First-principles data

SrRh6GeAs3 (space group P-6m2, No. 187), Sr_i⁰ defect, 33-atom cell; SG4; electronic DOS in a window of about ±0.4 eV centered on the Fermi energy 0.457 states/eV per atom
YMn2Al5 intermetallic (space group I4/mmm, No. 139), v_Mn⁰ defect, 32-atom cell; r2SCAN+rVV10; electronic DOS in a window of about ±0.4 eV centered on the Fermi energy 0.422 states/eV per atom; spin polarization ratio near the Fermi energy -27.54 %; total spin magnetic moment of the cell 21.92 Bohr magnetons; highest spin magnetic moment among all atomic sites 3.335 Bohr magnetons
Mn2FeNi intermetallic (space group Cm, No. 8); DFT (PBEsol); electronic DOS in a window of about ±0.4 eV centered on the Fermi energy 1.421 states/eV per atom
lithium ruthenium bismuth oxide LiRuBi2O6 (space group R3, No. 146), v_Bi⁰ defect (site 1 of 2), 30-atom cell; DFT (PBEsol) (remark: not the ground state; doubtful: the moment doesn't fit the electron count, so bands are partly filled on this k-mesh); electronic DOS in a window of about ±0.4 eV centered on the Fermi energy 0.419 states/eV per atom; spin polarization ratio near the Fermi energy 20.41 %; total spin magnetic moment of the cell 3.612 Bohr magnetons; highest spin magnetic moment among all atomic sites 0.777 Bohr magnetons
Rh3Ni3Cu2Al8 intermetallic (space group P4/mmm, No. 123), Rh_Al⁰ defect (14-fold site), 32-atom cell; AM05; electronic DOS in a window of about ±0.4 eV centered on the Fermi energy 0.435 states/eV per atom
ZrRhAl2 intermetallic (space group P4/mmm, No. 123), Sn_Al defect, 1 in 16; DFT-LDA; electronic DOS in a window of about ±0.4 eV centered on the Fermi energy 0.569 states/eV per atom
CaAg2 intermetallic (space group Imma, No. 74), Hf_Ca defect, 1 in 8; DFT (PBEsol); electronic DOS in a window of about ±0.4 eV centered on the Fermi energy 0.506 states/eV per atom
Sc10Ge3Te3 (space group P31m), Al substituting for Ge, 1 in 9; r2SCAN+SOC; electronic DOS in a window of about ±0.4 eV centered on the Fermi energy 0.755 states/eV per atom
Ge2Si3C2 (space group Cm, No. 8), v_Ge⁰ defect (site 3 of 4), 42-atom cell; rMS-RPBEl; electronic DOS in a window of about ±0.4 eV centered on the Fermi energy 0.211 states/eV per atom
Cu2VSe3S (space group Cm, No. 8); rev-vdW-DF2; electronic DOS in a window of about ±0.4 eV centered on the Fermi energy 0.596 states/eV per atom; excess enthalpy over a mechanical mixture of P-42m Cu2VS4 and P-42m Cu2VSe4 -3.230 meV per atom
hafnium tantalum germanide Hf3Ta2Ge3 (space group P6_3/mcm, No. 193), As_Ge defect, 1 in 12; HSE06 hybrid DFT; electronic DOS in a window of about ±0.4 eV centered on the Fermi energy 0.430 states/eV per atom
IrCo5Al6 (space group Cmmm); DFT (PBEsol); electronic DOS in a window of about ±0.4 eV centered on the Fermi energy 0.454 states/eV per atom; Hill-averaged shear modulus GH 117.7 GPa; Young's modulus (Voigt–Reuss–Hill average) 295.5 GPa; VRH Poisson's ratio 0.256; longitudinal wave speed cL in a polycrystal 6.824 km s⁻¹; polycrystalline transverse sound velocity 3.909 km s⁻¹